Calculated properties

Within r2SCAN+rVV10, monoclinic (P21/c) ZrO2 with Eu on 6.25% of the cation sites and compensating vacancies on 1.56% of the O sites (stress-free, one quasi-random Zr30Eu2O63 cell) is found to have a mean Born effective charge on Eu atoms of 4.00 e, a mean Born effective charge on Zr atoms of 5.27 e and a mean Born effective charge on O atoms of -2.64 e.